Computed values

With r2SCAN+rVV10, we obtain for a zero-bias (short-circuit) capacitor with Ru(0001) contacts on both faces of a P42/nmc HfO$_{2}$(100) layer (8 cation planes thick, clamped to the polar phase's lattice, pseudocubic indices, fourfold axis in the plane along the polar phase's long axis, hcp Ru strained to fit the film, abrupt single-domain model, at the narrower of its two interfaces) (remark: not checked against measurements; the electrode is strained by up to 6.4%; the film's middle turned polar; the film reconstructed here) an areal density of O(film)–Ru(electrode) contacts of 10.2 per nm², a minimum distance between O in the film and Ru in the electrode of 2.10 Å, an average O–Ru contact length (O in the film, Ru in the electrode) of 2.18 Å, an areal density of Hf(film)–Ru(electrode) contacts of 31.8 per nm², a minimum distance between Hf in the film and Ru in the electrode of 2.71 Å and an average Hf–Ru contact length (Hf in the film, Ru in the electrode) of 3.25 Å.
Calculations on a shorted FeCAP made of (111)-oriented Pca21 ZrO$_{2}$ and Ru(0001) electrodes (6 cation planes thick, hcp Ru strained to fit the film, abrupt single-domain model, polarization counted from cubic fluorite, with 1 O added for each outermost cation at its top interface, polarized away from the top interface, at the interface that the polarization points away from) with r2SCAN+rVV10 (remark: not checked against measurements; the film reconstructed here) yield an areal density of O(film)–Ru(electrode) contacts of 32.8 per nm², a minimum distance between O in the film and Ru in the electrode of 2.00 Å, an average O–Ru contact length (O in the film, Ru in the electrode) of 2.04 Å, an areal density of Zr(film)–Ru(electrode) contacts of 8.8 per nm², a minimum distance between Zr in the film and Ru in the electrode of 3.60 Å and an average Zr–Ru contact length (Zr in the film, Ru in the electrode) of 3.74 Å.